Compound; Case; Method; Remark; Result
V_O + Cl near the interface of a-Al2O3 on a-InGaZnO4; 0.7 Å into the a-InGaZnO4 from interface 2; HSE06; "one site in one model; a lower structure may be missing; not checked against measurements"; "binding energy of Cl relative to a free Cl atom (positive if bound), Fermi level at the VBM of amorphous InGaZnO4 0.63 eV; Eb(Cl) at EF = midgap of a-InGaZnO4 (vs. free Cl atom, Eb > 0 means bound) 1.94 eV; energy required to remove the Cl atom to a free atom, with the Fermi level at the CBM of amorphous InGaZnO4 3.25 eV"
As dangling bond (backed by one Al, one Ga and one In) with added Cl near the interface of Al2O3 on As-terminated In0.5Ga0.5As(001); bottom As-terminated (001) In0.5Ga0.5As/Al2O3 interface #2, site 0.8 Å into In0.5Ga0.5As; HSE06; "one site in one model; the carrier is trapped on other atoms nearby; the site was built around H, so may be tight; a lower structure may be missing; a nearby site is lower; a lower state of another sort isn't counted; not checked against measurements"; binding energy of Cl relative to a free Cl atom (positive if bound), charge state 0 before and after binding 2.24 eV